ZrSnSe4, sheet, on the lattice of ZrSnS4 / WC / WF: 5.6 eV
TaNbS2Se2, sheet, +2% uniaxial strain along a shortest lattice vector, other dimensions held / DFT-PBEsol / WF: 5.0 eV
NbTe2, 2D form / revPBE / WF: 4.5 eV
SnGeS2TeSe, sheet, +3% uniaxial strain in its plane, at right angles to a shortest lattice vector / DFT-PBE / WF: 5.3 eV
TiTe2, 2D form / DFT-r2SCAN / WF: 5.0 eV
TiPbPBr, sheet, on the lattice of ZrPbPBr / DFT (LDA) (remark: doubtful) / WF: 4.5 eV
MoReS2Se2, sheet / DFT (LDA) (remark: doubtful) / WF: 4.9 eV
NbW2S6, 2D form, -2.4% uniaxial strain along the shortest lattice vector / DFT-PBE / WF: 5.8 eV